Simulation summary

- tetragonal niobium trialuminide (I4/mmm, No. 139), Al-rich by 0.2 at.%, D0_22 phase: r²SCAN + transition-state theory with r²SCAN vibrations (remark: this method missed its lab check on diffusion in compounds; leaves out a mechanism that could be faster; a lower path may exist) Arrhenius activation energy of the c-axis mass-transport diffusion coefficient of Nb (not the tracer coefficient) at 300 °C 6.03 eV, log₁₀ of the c-axis Nb diffusivity for net mass transport (not the tracer diffusivity) in cm²/s at 100 °C -81.3, log₁₀ of the c-axis Nb diffusivity for net mass transport (not the tracer diffusivity) in cm²/s at 300 °C -52.9, log₁₀ of the c-axis Nb diffusivity for net mass transport (not the tracer diffusivity) in cm²/s at 400 °C -45.0, pre-exponential factor of the net-transport (non-tracer) diffusion coefficient of Nb along the c axis 1 cm²/s, activation volume ΔV* of the net-transport diffusion coefficient of Nb along c (not the tracer coefficient) 1.35 atomic volumes